Calculated properties

[DFT-PBE] L12 Au3Ni: average electron speed at the Fermi level = 4.791 10⁵ m/s
[DFT (r2SCAN)] ZrBr in R-3m: average electron speed at the Fermi level = 1.846 10⁵ m/s
[WC] HfN in P63/mmc (remark: doubtful): average electron speed at the Fermi level = 5.075 10⁵ m/s
[WC] HfZrN2 in P-6m2 (remark: doubtful): average electron speed at the Fermi level = 5.784 10⁵ m/s
[DFT (r2SCAN)] WMn2Sn in Fm-3m: average electron speed at the Fermi level = 2.953 10⁵ m/s
[DFT-PBE] WC-type VN: average electron speed at the Fermi level = 2.424 10⁵ m/s
[DFT-PBE] In2AgSn in P4/mmm (remark: doubtful): average electron speed at the Fermi level = 7.909 10⁵ m/s
[DFT (r2SCAN)] ZrN in P63/mmc (remark: doubtful): average electron speed at the Fermi level = 4.746 10⁵ m/s
[DFT-PBEsol] Ru3Sb in Pm-3m (remark: doubtful): average electron speed at the Fermi level = 2.331 10⁵ m/s
[PBE+D3(BJ)] AuGaS2 in R3m (remark: doubtful): average electron speed at the Fermi level = 3.245 10⁵ m/s
[DFT-PBEsol] B2 CoAl in Pm-3m (remark: doubtful): average electron speed at the Fermi level = 2.944 10⁵ m/s
[DFT-PBEsol] InGaPSb in P3m1 (remark: doubtful): average electron speed at the Fermi level = 3.644 10⁵ m/s
[DFT (r2SCAN)] hcp Pd in P63/mmc (remark: doubtful): average electron speed at the Fermi level = 2.579 10⁵ m/s
[DFT-PBE] AuAg in P-6m2: average electron speed at the Fermi level = 12.81 10⁵ m/s
[DFT (r2SCAN)] YTh3 in Pm-3m (remark: doubtful): average electron speed at the Fermi level = 3.618 10⁵ m/s
[DFT-PBE] PtCu in P-6m2: average electron speed at the Fermi level = 7.174 10⁵ m/s
[DFT (LDA)] InPN2 in P3m1 (remark: doubtful): average electron speed at the Fermi level = 4.793 10⁵ m/s
[DFT-PBEsol] In2CO in R3m (remark: doubtful): average electron speed at the Fermi level = 3.667 10⁵ m/s
[DFT (r2SCAN)] CoCu2Ti in P4mm: average electron speed at the Fermi level = 3.037 10⁵ m/s
[DFT (LDA)] InAlNSb in P3m1 (remark: doubtful): average electron speed at the Fermi level = 3.936 10⁵ m/s
[DFT-PBEsol] NbRu2Ti in Fm-3m: average electron speed at the Fermi level = 3.422 10⁵ m/s
[WC] L12 Ni3Fe (remark: doubtful): average electron speed at the Fermi level = 3.216 10⁵ m/s
[RPBE] L11 NiCu: average electron speed at the Fermi level = 3.584 10⁵ m/s, largest atomic spin magnetic moment = 0.157 μ_B
[DFT-PBE] CuAl3 in R-3m (remark: doubtful): average electron speed at the Fermi level = 10.17 10⁵ m/s
[DFT-PBE] LuIn3 in Pm-3m (remark: doubtful): average electron speed at the Fermi level = 7.240 10⁵ m/s
[DFT (r2SCAN)] NiAg3 in Pm-3m: average electron speed at the Fermi level = 5.250 10⁵ m/s
[revPBE] hexagonal close-packed Tc (remark: doubtful): average electron speed at the Fermi level = 5.068 10⁵ m/s
[DFT-PBE] CoAg in P-6m2: average electron speed at the Fermi level = 3.470 10⁵ m/s, spin polarisation in the vicinity of the Fermi level = -69.47 %, largest atomic spin magnetic moment = 1.787 μ_B
[vdW-DF-C09] PtCoGeSi in P4mm: average electron speed at the Fermi level = 3.353 10⁵ m/s
[PBEsol+D3(BJ)] hcp Cd: average electron speed at the Fermi level = 12.53 10⁵ m/s
[DFT-PBEsol] body-centered cubic Au: average electron speed at the Fermi level = 14.03 10⁵ m/s
[DFT (LDA)] TiS in P-6m2: average electron speed at the Fermi level = 2.287 10⁵ m/s